First-principles data

Compound & Space group & Method & Computed band gap [eV] \\
\hline
orthorhombic HfSi2Ti & Amm2, no. 38 & HSE06 & 0.00 \\